DFT results

Formula	Space group	System	Method	Remark	ΔH_sol at saturation [eV]	Solute relaxation volume [Å³ per solute atom]
Nb3Se4	P63/m, No. 176	Pd in dilute solid solution	r2SCAN meta-GGA	it replaces Se	1.24	-0.6
Al3TiN4	Pm-3m, No. 221	dilute O_N	r2SCAN meta-GGA	-	1.39	0.7
Fe5Al8	I-43m, No. 217	Si in dilute solid solution	r2SCAN meta-GGA	it replaces Al	0.23	-2.7
Zr6RhTe2	P-62m	dilute Si solute	r2SCAN meta-GGA	it replaces Te	0.07	-8.0
Ta5N6	P63/mcm, No. 193	Sb in dilute solid solution	r2SCAN meta-GGA	it replaces Ta	4.34	6.1
alpha-MoSi2	I4/mmm	dilute B solute on Si's site	r2SCAN meta-GGA	-	1.66	-5.3
Nb3Si2	P4/mbm, No. 127	Au in dilute solid solution	r2SCAN meta-GGA	it replaces Nb	-0.04	-1.4